Calculated properties

| crystal | symmetry | case | functional | remark | cut-off frequency below which phonon modes account for 50% of the lattice heat conduction [THz] | phonon mean free path at 50% cumulative thermal conductivity [nm] |
|---|---|---|---|---|---|---|
| 3C-SiC | F4̄3m | cobalt interstitial defect (Coᵢ), charge -1, no free-carrier scattering, 1e20 defects/cm³, 300 K, relaxation-time approximation | PBEsol (partly with r2SCAN force constants) + T-matrix and Boltzmann transport | the same calculation in r2SCAN missed its lab check on dopants that give free carriers; the defect's scattering is probably a little low; may not be converged in the phonon mesh | 2.7 | 870 |